{"compound": "GaHf3Zn2", "space_group": "P4/mmm", "method": "PET-OMat-S (machine-learned potential)", "B0 [GPa]": 107}
{"compound": "copper thiogallate", "space_group": "P6_3/mmc", "method": "SevenNet-l3i5 (machine-learned potential)", "B0 [GPa]": 66, "observed": "CuGaS2 (chalcopyrite, I-42d): bulk modulus 97 GPa"}
{"compound": "ordered Sc0.2Al0.8N", "space_group": "I-4m2", "method": "PET-MAD-S 1.6+D3(BJ) (machine-learned potential)", "B0 [GPa]": 188}
{"compound": "W2Ni6MgZn3", "space_group": "I4mm", "method": "DFT (PBEsol)", "B0 [GPa]": 180}